Computed values

The (001) facet of rock-salt AsSc in Fm-3m (13.5 Å film) was studied in DFT-HSE06 (remark: doubtful: it includes the strain energy of another functional's geometry), where its surface energy equals 0.71 J/m2.